Within PBEsol, C replacing Ge in monoclinic GeTe [Cm] (-1.5% biaxial strain in the (11$\bar{2}$0) plane, 1/16 doping) is found to have a substitution energy E$_{sub}$ of 4.09 eV.